DFT results

At the r2SCAN ΔSCF on r2SCAN+rVV10 geometries level, a surface Cu atom (bonded to 9 Cu, and to Cl and Al of the adsorbate; 0.1 Å above the adsorbate-free surface's top heavy atom) beside the adsorbed product of the step AlCl3 → AlCl2* + Cl* on pristine copper (111) substrate (surface coverage 1.14 nm⁻²) (remark: its lab check passed, but had no case like this; the product may have lower forms) shows a Cu 2p3/2 binding energy (referenced to the Fermi level, calibrated to one measured line) of 932.54 eV, a Cu 2p3/2 BE shift from the substrate signal of -0.27 eV, an initial-state Cu 2p3/2 chemical shift referenced to the substrate signal of -0.36 eV and a final-state component of the Cu 2p3/2 CLS (referenced to the substrate line) of 0.09 eV.